Crystal  Space group  System  Functional  Remark  Result
C5FeSe5  C2/c  +1% biaxial strain in the (100) plane  LDA  -  direction-averaged hole mass m<sub>h</sub> (harmonic mean) 1.180 m0
Pt<sub>3</sub>PdCo<sub>4</sub>  P4mm  -  GGA-PBEsol  -  min. optical phonon freq. at Γ (imag. as negative) 60.93 1/cm
RuAuP  F-43m  -  GGA-PBEsol  -  min. optical phonon freq. at Γ (imag. as negative) 182.5 1/cm
Ti<sub>10</sub>ON  P-1  -1% uniaxial deformation along [001]  LDA  -  D(E) averaged from about 0.4 eV below to about 0.4 eV above E<sub>F</sub> 0.908 states/eV per atom
RbAgSiCl<sub>6</sub>  P312  -  r²SCAN  -  G<sub>VRH</sub> 4.81 GPa; Young's modulus E in the Hill approximation 13.15 GPa; C11 30.85 GPa; C12 21.72 GPa; C13 10.76 GPa
Mg<sub>2</sub>YSbO<sub>6</sub>  R3  +3.6% shear deformation between [0001] and [1-100]  HSE06+BSE  -  binding energy E<sub>bind</sub> of the lowest momentum-direct exciton 0.729 eV; spectral position of the lowest-energy bright exciton 4.982 eV; refractive index at 589 nm including excitonic effects 1.962
AlSe<sub>2</sub>  P-1  -  rev-vdW-DF2  -  K<sub>0</sub> 21 GPa
ordered Cd<sub>0.5</sub>Hg<sub>0.5</sub>Se  P-4m2  -  PET-OMat-S (machine-learned potential)  -  volume per atom 30 A^3/atom
Zr<sub>5</sub>TaGe<sub>4</sub>  P4/m  -2% equibiaxial strain in (001)  GAM  -  volume per atom 18 A^3/atom
LaSc<sub>2</sub>ZnN  P4/mmm  -  MACE-MPA-0 (machine-learned potential)  without LO-TO splitting  highest Γ-point phonon frequency 330 1/cm
ordered InAs<sub>0.75</sub>Sb<sub>0.25</sub>  P-4m2  -  PBEsol+D3(BJ)  -  theoretical E<sub>gap</sub> 0.0 eV
TiSnTaSe<sub>6</sub>  P3m1  -  LDA  -  ΔE<sub>f</sub> -0.7 eV atom⁻¹